Calculated properties

When the Co_{Pt} defect (site 2 of 4) in Pt₇HfCa₂P₃ (F222) (1 out of 14) is calculated with HSE, the substitution energy is 1.82 eV.